1. Gd,Ga-codoped polar orthorhombic (Pca2_1) Hf0.5Zr0.5O2 with Gd on 3.12% and Ga on 3.12% of the cation sites and compensating vacancies on 1.56% of the O sites, fully relaxed Hf15Zr15GdGaO63 supercell, one special quasi-random structure: r²SCAN+rVV10 mean static permittivity (at fixed strain) 24.0, static permittivity along the long axis a (at fixed strain) 20.4, static permittivity along b (at fixed strain) 24.9, static permittivity along the polar axis c (at fixed strain) 26.7
2. Sc/V co-doped tetragonal ZrO2 (P42/nmc) with 6.25% Sc and 6.25% V on the cation sites, fully relaxed Zr28Sc2V2O64 supercell, one special quasi-random structure: HSE06 (remark: the same calculation in r2SCAN+rVV10 missed its lab check; the tetragonal cell is distorted, and is tetragonal only on average; the cell is held, and may deform if free) mean static permittivity (at fixed strain) 46.1, lowest principal static permittivity (at fixed strain) 23.1, middle principal static permittivity (at fixed strain) 43.2, highest principal static permittivity (at fixed strain) 72.1
3. monoclinic (P21/c) HfO2 with Ga on 18.8% of the cation sites and compensating vacancies on 4.69% of the O sites, stress-free, one quasi-random Hf26Ga6O61 cell: LDA mean static permittivity (at fixed strain) 16.8, lowest principal static permittivity (at fixed strain) 15.1, middle principal static permittivity (at fixed strain) 17.1, highest principal static permittivity (at fixed strain) 18.1
4. perovskite-type KNbO3, (001) film at -1% biaxial strain, space group Cm, pseudocubic axes a ≤ b, single domain at 0 K and fixed strain: r²SCAN+rVV10 with PBEsol's Born charges and ε∞ (remark: this method missed its lab check; functionals give different space groups; the cell is polar, so this may be a frozen ferroelectric's response) mean static permittivity 88.2, static permittivity normal to the film 20.7, static permittivity along a 122, static permittivity along b 122, static permittivity along c 20.7
5. La- and H-doped o-ZrO2 (Pca2₁), La on 6.25% of cation sites and H on 3.12% of anion sites, fully relaxed Zr30La2O62H2 supercell, one special quasi-random structure: PBEsol mean static permittivity (at fixed strain) 26.5, static permittivity along the long axis a (at fixed strain) 22.6, static permittivity along b (at fixed strain) 28.6, static permittivity along the polar axis c (at fixed strain) 28.3
6. tetragonal (P42/nmc) Hf0.5Zr0.5O2 with Y on 6.25% of the cation sites and Ta on 6.25% of the cation sites, clamped to the polar phase's (001) plane at -2% biaxial strain, in its own lowest orientation, one quasi-random Hf14Zr14Y2Ta2O64 cell: LDA (remark: the same calculation in r2SCAN+rVV10 missed its lab check; functionals disagree widely) mean static permittivity (at fixed strain) 39.2, static permittivity normal to the film (at fixed strain, with its fourfold axis along the film's normal) 24.5, lowest principal static permittivity (at fixed strain) 24.3, middle principal static permittivity (at fixed strain) 42.2, highest principal static permittivity (at fixed strain) 51.1
7. ferroelectric orthorhombic (Pca2_1) Hf0.5Zr0.5O2 with 3.12% uncompensated oxygen vacancies (per O site), fully relaxed Hf16Zr16O62 supercell, one special quasi-random structure: HSE06 (remark: not checked against measurements) mean static permittivity (at fixed strain) 22.6, mean optical permittivity 4.89, static permittivity along the long axis a (at fixed strain) 19.8, static permittivity along b (at fixed strain) 24.3, static permittivity along the polar axis c (at fixed strain) 23.6
8. m-ZrO2 (P21/c) with Si on 12.5% of cation sites, layered dopant ordering in contiguous cation planes normal to the polar-phase c axis, no applied stress or strain, modeled with a Zr28Si4O64 cell: HSE06 (remark: the monoclinic phase is strongly distorted) mean static permittivity (at fixed strain) 19.2, lowest principal static permittivity (at fixed strain) 16.4, middle principal static permittivity (at fixed strain) 19.1, highest principal static permittivity (at fixed strain) 22.2
9. polar orthorhombic (Pca21) Hf0.25Zr0.75O2 with Ge on 6.25% of the cation sites, stress-free, one quasi-random Zr23Hf7Ge2O64 cell: PBEsol mean static permittivity (at fixed strain) 26.8, static permittivity along the long axis a (at fixed strain) 21.4, static permittivity along b (at fixed strain) 29.7, static permittivity along the polar axis c (at fixed strain) 29.4
10. polar orthorhombic ZrO2 (space group 29) with a cation-site Ti fraction of 25%, fully relaxed Zr24Ti8O64 supercell, one special quasi-random structure: r2SCAN (remark: the polar phase is strongly distorted; the cell is held, and may deform if free) mean static permittivity (at fixed strain) 37.6, static permittivity along the long axis a (at fixed strain) 21.7, static permittivity along b (at fixed strain) 44.4, static permittivity along the polar axis c (at fixed strain) 46.8
11. polar orthorhombic HfO2 (space group 29) with a cation-site Si fraction of 6.25%, (001) film, +1% epitaxial strain, one Hf30Si2O64 SQS supercell: r²SCAN+rVV10 (remark: not checked against measurements; the polar phase is strongly distorted) mean static permittivity (at fixed strain) 24.1, static permittivity normal to the film (at fixed strain) 26.4, mean optical permittivity 4.62, static permittivity along the long axis a (at fixed strain) 18.6, static permittivity along b (at fixed strain) 27.4, static permittivity along the polar axis c (at fixed strain) 26.4
12. Si-doped polar orthorhombic (Pca2_1) ZrO2 with Si on 3.12% of the cation sites and uncompensated vacancies on 3.12% of the O sites, fully relaxed Zr31SiO62 supercell, one special quasi-random structure: r²SCAN+rVV10 (remark: not checked against measurements) mean static permittivity (at fixed strain) 25.7, mean optical permittivity 5.51, static permittivity along the long axis a (at fixed strain) 21.5, static permittivity along b (at fixed strain) 27.3, static permittivity along the polar axis c (at fixed strain) 28.2
13. polar o-HfO2 with 18.8% of the cations replaced by Cr and 4.69% of the O sites left vacant as compensation, fully relaxed Hf26Cr6O61 supercell, one special quasi-random structure: PBEsol mean static permittivity (at fixed strain) 22.4, static permittivity along the long axis a (at fixed strain) 20.2, static permittivity along b (at fixed strain) 23.4, static permittivity along the polar axis c (at fixed strain) 23.7
14. TiO2 with a rutile-type crystal structure, (100) film strained 25% of the way to the lattice of MoO2, space group C2, the ideal rutile cell's axes, single domain at 0 K and fixed strain: PBEsol (remark: the same calculation in r2SCAN+rVV10 missed its lab check; its symmetry isn't settled; undoped rutile TiO2 comes out much too soft) mean static permittivity 311, static permittivity normal to the film 213, static permittivity along a 213, static permittivity along b 270, static permittivity along c 449
15. ZrO2 in the tetragonal P42/nmc phase with 12.5% titanium substitution on the cation sublattice, on a (111) polar-phase template at +2% epitaxial strain, in its own energetically favored orientation, one Zr28Ti4O64 quasirandom configuration: r²SCAN+rVV10 (remark: this method missed its lab check; the tetragonal cell is distorted, and is tetragonal only on average; functionals disagree widely) mean static permittivity (at fixed strain) 69.2, static permittivity normal to the film (at fixed strain, with its fourfold axis at about 55° to the film's normal) 34.2, lowest principal static permittivity (at fixed strain) 18.8, middle principal static permittivity (at fixed strain) 43.0, highest principal static permittivity (at fixed strain) 145.8
16. monoclinic (P21/c) ZrO2 with Pb on 6.25% of the cation sites and compensating vacancies on 3.12% of the O sites, stress-free, one quasi-random Zr30Pb2O62 cell: PBEsol mean static permittivity (at fixed strain) 22.5, lowest principal static permittivity (at fixed strain) 19.0, middle principal static permittivity (at fixed strain) 22.9, highest principal static permittivity (at fixed strain) 25.5